Compound; Theory; Remark; Reaction energy (each species adsorbed separately) [eV]
reaction Ta((CH3)3CN)(HN(CH3)2)(N(CH3)2)2(NH)* → Ta((CH3)3CN)(N(CH3)2)2(NH)* + HN(CH3)2* on N-terminated ε-TaN(10-11); optB88-vdW//rev-vdW-DF2; this method puts whole depositions too far uphill; -1.73